Simulation summary

1. Pd6CuZn in P4/mmm: DFT-r2SCAN interband ε2 (0.5 eV) 72, interband ε2 (0.75 eV) 40, interband ε2 (1 eV) 26, interband ε2 (1.25 eV) 25, interband ε2 (1.5 eV) 22, interband ε2 (2 eV) 17
2. Sb7O6F9 in Aem2: r²SCAN+rVV10 energy of formation -1.99 eV per atom
3. NiAuSb2 in #164: DFT-r2SCAN bulk modulus 103 GPa
4. C10H4O2S2 in #14: DFT-HSE06 calculated band gap 2.46 eV
5. Zr5Ir6In in Immm: DFT-r2SCAN calculated band gap with spin-orbit coupling 0.00 eV
6. KCu2P in #141: r²SCAN shifted to the HSE06 gap refractive index at 589 nm (across c) 4.46, refractive index at 589 nm (along c) 4.19
7. Ti5Te6Se2 in #12: r²SCAN+rVV10 largest spin moment within a sphere 0.66 μB
8. SrNb6O16 in #38: r²SCAN shifted to the HSE06 gap refractive index at long wavelengths 2.29, electronic permittivity 5.22, refractive index at 589 nm 2.38, birefringence at long wavelengths 0.277, birefringence at 589 nm 0.338, Abbe number 18
9. KHSeO3 in #2: r²SCAN shifted to the HSE06 gap refractive index at long wavelengths 1.71, electronic permittivity 2.92, refractive index at 589 nm 1.73, birefringence at long wavelengths 0.121, birefringence at 589 nm 0.131, Abbe number 42
10. Sr3Ag4Sb4 in #71, 121Sb Mössbauer spectrum: r²SCAN+rVV10 mean isomer shift against InSb 0.88 mm/s
11. BaMgPd2 in #166: DFT-r2SCAN permittivity at 633 nm (ε1) 0.37, permittivity at 633 nm (ε2) 8.1
12. SrLa2Ga4 in #71: DFT-r2SCAN electrons per atom (filled shells, La 5d) 2.0, band centre from the Fermi level (filled shells, La 5d) -1.44 eV, electrons per atom (filled shells, La 4f) 0.1, band centre from the Fermi level (filled shells, La 4f) -1.01 eV, electrons per atom (filled shells, Ga 4s) 1.1, band centre from the Fermi level (filled shells, Ga 4s) -6.11 eV